Computed values

We ran r²SCAN on Rb2BaThSe4 [P2/m] and found that its total (electronic + ionic) dielectric constant is 11.5.

We ran PBEsol on AgCuAl2Te4 [I-4] (remark: doubtful) and found that its total (electronic + ionic) dielectric constant is 11.4.

We ran r²SCAN on K2HgSiSe4 [I-42m] (+1.2% uniaxial strain along [001]) and found that its total (electronic + ionic) dielectric constant is 11.5.

When MgZn4SeTe4 [R3m] is calculated with PBEsol (remark: doubtful), the total (electronic + ionic) dielectric constant is 10.9.

We ran r²SCAN on Rb2K2BeAsP [R3m] (-3% uniaxial deformation along [11-20]) and found that its total (electronic + ionic) dielectric constant is 7.7.

When NaSr2AgCl6 [R3] is calculated with PBEsol, the total (electronic + ionic) dielectric constant is 6.9.

We ran PBEsol on Li3TaO4 [C2/m] ((001)-plane biaxial strain: -2%) and found that its total (electronic + ionic) dielectric constant is 25.6.

We ran PBEsol on Sr4O3F2 [C2/m] and found that its total (electronic + ionic) dielectric constant is 10.9.